{"formula": "fluorinated monoclinic HfO2(-111), with 18.3 F per nm²", "case": "surface F atom (bonded to Hf; 0.5 Å below the adsorbate-free surface's top heavy atom; one of 2 alike) beside intact adsorbed CoCp(CO)2, coverage 0.76 per nm²", "xc": "r2SCAN ΔSCF on r2SCAN+rVV10 geometries", "remark": "its lab check passed, but had no case like this; the surface is metastable, as it has a lower form; a bond of the surface opens; less sure, as electrons probably drifted into a level that the hole pulls down", "F 1s BE (vs. E_vac of the adsorbate-free surface, one-point calibration to experiment) [eV]": 691.15}